First-principles data

Mo(cyclo[CCHCHCHCH])(CO)2(NO) adsorbed on Mo(321) by rev-vdW-DF2 -> shortest bond from adsorbate Mo to surface Mo 2.60 Å, shortest bond from adsorbate C to surface Mo 2.11 Å, shortest bond from adsorbate O to surface Mo 2.04 Å, shortest bond from adsorbate N to surface Mo 2.00 Å, longest Mo-C bond length within the adsorbate 2.42 Å, longest C-C bond length within the adsorbate 1.51 Å
elementary step NH2N* + * → NHN* + H* on W(110) by harmonic transition-state theory on r2SCAN+rVV10//rev-vdW-DF2 (remark: the same calculation in rev-vdW-DF2 missed its lab check on barriers) -> log10 of the forward rate constant in s⁻¹ (200 °C) 2.6, log10 of the forward rate constant in s⁻¹ (300 °C) 4.5, log10 of the forward rate constant in s⁻¹ (400 °C) 5.8, log10 of the backward rate constant in s⁻¹ (300 °C, per site at unit coverages) -3.8
m-hafnium oxide, Ti interstitial (Ti_i), net spin 1 μB at charge +1 and 0 μB at charge 0 by HISS (remark: the spin is unsure; the host also self-traps holes; such values missed their lab check) -> emission width at 0 K (hole capture at charge 0) 0.48 eV
amorphous In-Ga-Zn-O (In:Ga:Zn = 4:1:1), O atom (bonded to 4 In; 2.59 Å from the defect) at an O vacancy holding one H (charge +1; as H on metal; the missing O was bonded to 3 In and 1 Ga; nearest metals In at 2.2 Å, In at 2.2 Å, In at 2.3 Å, Ga at 2.4 Å and In at 3.1 Å) by DFT (r2SCAN) (remark: not checked against measurements; a learned potential made the glass; without the cell's charged background, about 0.2 eV higher per unit of positive charge; with the core hole its sign may differ) -> initial-state O 1s binding-energy shift (relative to its element's mean in the defect-free film) -0.04 eV, initial-state O 1s binding-energy shift (relative to the same atom without the defect) 0.24 eV
ion-pair production in the gas phase (e + InHFCl → InHCl⁺ + F⁻ + e) by PBE0-D3(BJ)//ωB97X-D3(BJ) (remark: not checked against measurements) -> thermochemical threshold energy at 0 K 8.81 eV
methylated amorphous SiO2 with 2.8 Si-CH3/nm² and 1.4 OH/nm² (model of SiOCH), reaction O-[C3H9Si]* + Ru(dmpd)2 → O-Ru(dmpd)* + [C3H9Si]dmpd (Ru(dmpd)2 = bis(2,4-dimethylpentadienyl)ruthenium) at a full inhibitor layer of (dimethylamino)trimethylsilane (bound by SiMe3(NMe2) + H* → SiC3H9* + C2H7N; 0.7 per nm²), 1.45 nm² cell, gas at 10 Pa by transition-state theory on HSE06-D3(BJ)//r2SCAN+rVV10 (remark: not checked against measurements; from a constrained structure, not a true saddle; one patch of a glass that a learned potential made; the final products' energy is unknown; the slab may have a lower form; with estimated vibrations) -> log10 of the net rate per site in s⁻¹, ignoring competing reactions (150 °C) -29.4, log10 of the net rate per site in s⁻¹, ignoring competing reactions (250 °C) -24.0, log10 of the net rate per site in s⁻¹, ignoring competing reactions (350 °C) -20.3
amorphous In-Ga-Zn-O (In:Ga:Zn = 3:2:1), O atom (bonded to 1 In and 2 Ga; 3.98 Å from the defect) at interstitial H (charge -1; as a hydroxyl; nearest metals Ga at 2.4 Å, In at 2.8 Å, In at 2.9 Å, In at 3.1 Å and Ga at 3.1 Å) by DFT (r2SCAN) (remark: not checked against measurements; a learned potential made the glass; metals trap two of the electrons, and in HSE06 such forms are almost never as stable as charge +1; includes a lasting rearrangement of the glass; without the cell's charged background, about 0.2 eV higher per unit of positive charge; with the core hole its sign may differ) -> initial-state O 1s binding-energy shift (relative to its element's mean in the defect-free film) 0.27 eV, initial-state O 1s binding-energy shift (relative to the same atom without the defect) 0.06 eV
loss of one H atom from adsorbed HCOO to the Ir(111) surface, leaving CO2* and H*, at a fluorine precoverage of 13.6 atoms per nm², 1.03 nm² cell by harmonic transition-state theory on RPBE//rev-vdW-DF2 (remark: the barrier may be too high, as the path starts above the reactants' lowest state; the saddle is mainly another motion than the bond's breaking) -> log10 of the forward rate constant in s⁻¹ (200 °C) -2.3, log10 of the forward rate constant in s⁻¹ (300 °C) 0.6, log10 of the forward rate constant in s⁻¹ (400 °C) 2.7, log10 of the backward rate constant in s⁻¹ (300 °C, per site at unit coverages) -1.7
gas-phase reaction SiH3Ph → SiH3 + Ph by a collision-limit estimate on ωB97M(2)//PBE0-D3(BJ) (remark: not checked against measurements) -> log10 of an upper bound on the high-pressure rate constant in s⁻¹ (200 °C) -26.9, log10 of an upper bound on the high-pressure rate constant in s⁻¹ (300 °C) -18.9, log10 of an upper bound on the high-pressure rate constant in s⁻¹ (400 °C) -13.3
gas-phase ion-pair formation e⁻ + MgCl(NHtBu) → MgCl⁻ + NHtBu⁺ (rearranged) + e⁻ by ωB97M-V//ωB97X-D3(BJ) (remark: not checked against measurements) -> thermochemical threshold energy at 0 K 6.64 eV
(0001) surface of cobalt carrying 1.2 I per nm² on the terrace, etch step *CoI + *I → CoI2(g) (the Co is an adatom, and takes I from the terrace), 0.84 nm² cell by transition-state theory on RPBE//r2SCAN+rVV10 (remark: not checked against measurements; the products lie above the transition state) -> log10 of the rate constant of crossing the barrier in s⁻¹ (25 °C) 11.2, log10 of the rate constant of crossing the barrier in s⁻¹ (250 °C) 11.6, log10 of the rate constant of crossing the barrier in s⁻¹ (600 °C) 11.9
bare amorphous InGaZnO4, Ta atom (bonded to 5 Cl, and to O of the surface) of intact adsorbed TaCl5, coverage 0.86 per nm² by PBEsol ΔSCF on r2SCAN+rVV10 geometries (remark: not checked against measurements; one small patch, and a learned potential made the glass; partly dissociated, with a bond stretched by over 18%; a bond of the surface opens; less sure, as electrons probably drifted into a level that the hole pulls down; less sure for a transition metal in a compound) -> core-level Ta 4f7/2 binding-energy shift (relative to Ta bonded to 5 Cl in gaseous TaCl5) -1.14 eV
the aqueous cleavage of the Si-O bond of Si(OH)3-OSi(OH)3 (a cluster model of SiO2) by HF2⁻, 3 further explicit waters, etchant at 1 mol/L, associative path by DLPNO-CCSD(T)/CBS//B3LYP-D4 plus ωB97M-V/SMD solvation (remark: this method missed its lab check; the change with temperature is unreliable) -> log10 of the Eyring rate per bond in s⁻¹ (80 °C, 1 mol/L of etchant) 3.9
NbN [P-6m2], interstitial Cu by DFT (r2SCAN) (remark: not checked against measurements) -> solution energy (against bulk Cu) 6.92 eV
4H-silicon carbide [P6_3mc], pair made of a substitutional B impurity at the Si site and a C vacancy defect (BSi–VC), 4H polytype, charge +1, on the C site with 4 Si at 1.88 to 1.90 Å and the Si site with 4 C at 1.89 to 1.90 Å, atom: C with 1 B at 1.64 Å and 3 Si at 1.91 to 1.92 Å, 1.6 Å from the defect by PBEsol ΔSCF on r2SCAN geometries (remark: such values missed their lab check) -> core-level C 1s binding-energy shift (relative to the same site in the perfect crystal) 0.47 eV, core-level C 1s binding-energy shift (relative to the mean over C's sites in the perfect crystal) 0.49 eV
gas-phase dissociative ionization e⁻ + C6H5Br → Ph + Br⁺ + 2 e⁻, parent molecule: bromobenzene by B2GP-PLYP-D3(BJ)//ωB97X-D3(BJ) (remark: this method's mean absolute error is over its lab check's limit) -> thermochemical threshold energy at 0 K 15.17 eV